Computed values

1. orthorhombic La3Fe2Sn7 [No. 65]: DFT-PBEsol formation energy -0.56 eV per atom
2. trigonal Cd3Hg2ZnTe6 [No. 156], +2.4% (0001) biaxial strain: PET-OMat-S+D3(BJ) (machine-learned potential) energy relative to the unstrained cell 8.147 meV/atom, mean in-plane stress, positive in tension 1.606 GPa